Calculated properties

## ordered AlSe0.5S0.5 in #186, 2D sheet, 2-layer slab
r²SCAN+rVV10 results
remark: doubtful
electron effective mass m*: 0.53 m_e

## 2H-gallium monosulfide, 2D sheet, 3-layer slab
LDA results
remark: doubtful
electron effective mass m*: 0.19 m_e

## Sc3GaBAl3N8 in #6
LDA results
electron effective mass m*: 0.33 m_e

## ordered Mg0.5Zn0.5Cl2 in #12, 2D sheet, 1 monolayer
LDA results
electron effective mass m*: 0.46 m_e

## 2H-plumbous iodide in #164, 2D sheet, 3-layer slab
r²SCAN+D3(BJ) results
electron effective mass m*: 0.27 m_e

## ordered Cs2Hf0.5Zr0.5I0.5Br5.5 in #8
GGA-PBEsol results
remark: doubtful
electron effective mass m*: 1.76 m_e

## ordered Hf0.25Zr0.5Ti0.25O2 in #38
GGA-PBEsol results
remark: doubtful
electron effective mass m*: 1.33 m_e

## MgGeTi2O6 in #146
LDA results
electron effective mass m*: 2.27 m_e

## LaY2ScO6 in R3
AM05 results
electron effective mass m*: 0.91 m_e

## GeCN2O in #9
PBE+D3(BJ) results
electron effective mass m*: 0.69 m_e

## platinum disulphide in #164, 2D sheet, 3-layer slab
r²SCAN results
electron effective mass m*: 0.38 m_e

## ordered Mg0.5Cd0.5AlInS4 in #44
r²SCAN results
electron effective mass m*: 0.42 m_e

## AlCoLiNaO4 in #8
PBE+U results
electron effective mass m*: 1.60 m_e

## VNbZnCdO7 in #1
AM05 results
electron effective mass m*: 1.69 m_e

## ordered Na0.25Li0.75NbO3 in #146
GGA-PBEsol results
remark: doubtful
electron effective mass m*: 1.20 m_e

## ordered Na0.25Li0.75H in #221
r²SCAN results
electron effective mass m*: 0.40 m_e

## Bi4SeS3I4 in Pm
GGA-PBEsol results
electron effective mass m*: 0.30 m_e

## MgSiO3 in C2/m
revPBE+D3(BJ) results
electron effective mass m*: 0.39 m_e

## Al6As2PSb3 in #8
SCAN results
electron effective mass m*: 0.14 m_e

## Y4CaCdSe8 in F-43m
GGA-PBEsol results
electron effective mass m*: 0.28 m_e

## ordered HfS0.5Se1.5 in #6, 2D sheet, 3-layer slab
r²SCAN+rVV10 results
electron effective mass m*: 0.39 m_e

## ordered CaW0.5Mo0.5O4 in #82
GGA-PBE results
remark: doubtful
electron effective mass m*: 3.74 m_e

## BiSn2Sb3Te8 in #6, 2D sheet, 2-layer slab
rev-vdW-DF2 results
electron effective mass m*: 0.10 m_e

## SnBiSbTe4 in R3m
rev-vdW-DF2 results
remark: doubtful: the gap is so narrow that the bands may be inverted
electron effective mass m*: 0.10 m_e

## ordered GaTe0.5Se0.5 in #186, 2D sheet, 1 monolayer
PBE+D3(BJ) results
electron effective mass m*: 0.16 m_e

## Al2InGa3AsN5 in P3
GGA-PBE results
electron effective mass m*: 0.17 m_e

## ordered Sn0.25Ge0.25Si0.5O2 in #1
GGA-PBE results
electron effective mass m*: 0.65 m_e

## GeSi2O6 in C222
GGA-PBEsol results
electron effective mass m*: 0.54 m_e

## Ga2In3AlN6 in #1
GGA-PBE results
electron effective mass m*: 0.10 m_e

## epsilon-molybdic anhydride, 2D sheet, 3-layer slab
vdW-DF-C09 results
electron effective mass m*: 0.66 m_e

## Cd2InGa3O8 in R-3m
GGA-PBEsol results
electron effective mass m*: 0.18 m_e

## PtSn2ZrSe8 in #10
LAK results
remark: doubtful
electron effective mass m*: 0.50 m_e